First-principles data

Calculations on Ti5VCo4 [P4/mmm] with DFT (r2SCAN) yield a bare conduction-electron plasma energy Ep of 3.38 eV, a lowest principal unscreened plasma frequency of 2.28 eV, a lowest plasmon excitation energy of 15.80 eV, an absorptance averaged over the solar spectrum in the opaque limit of 46 %, a fraction of daylight transmitted by a 10-nm-thick film of 20 % and a width of the energy range where the principal components of Re ε differ in sign of 0.00 eV.

Calculations on TlAgGeSe₃ [P2₁/m, no. 11] with r2SCAN+rVV10 yield a mean atoms-in-molecules (AIM) charge on Tl of 0.56 e, a mean atoms-in-molecules (AIM) charge on Ag of 0.34 e, a mean atoms-in-molecules (AIM) charge on Ge of 0.99 e and a mean atoms-in-molecules (AIM) charge on Se of -0.63 e.

With DFT (r2SCAN), we obtain for MgMn₄Pd₁₅ [P4/mmm, no. 123] an atomic volume of 14.9 Å³ per atom.

Calculations on KMnCrF₆ [P3̄1c, no. 163] with r2SCAN+U yield an in-plane electron effective mass m*ab of 19 m0.

Calculations on Gd₂PCl₂ [P3̄m1, no. 164] with r2SCAN+rVV10 yield a net spin moment of 0.00 Bohr magnetons per atom.

With DFT (r2SCAN), we obtain for YbNi₂Ge [P6₃/mmc, no. 194] a reflectance at 450 nm of 43 %, a reflectance at 550 nm of 48 %, a reflectance at 633 nm of 57 % and a reflectance at 650 nm of 60 %.

With r2SCAN+U+rVV10, we obtain for CuCoF₆ [C2/m, no. 12] a single-crystal elastic constant C44 of 16.0 GPa, a single-crystal elastic constant C55 of 122 GPa, a single-crystal elastic constant C66 of 15.5 GPa, a single-crystal elastic constant C15 of -49.9 GPa, a single-crystal elastic constant C25 of 7.1 GPa and a single-crystal elastic constant C35 of -10.6 GPa.

Calculations on CaWBO5 [C2/c] with r2SCAN+U yield an energy above hull (E_hull) of 110 meV/atom and a ρ of 5.99 g cm⁻³.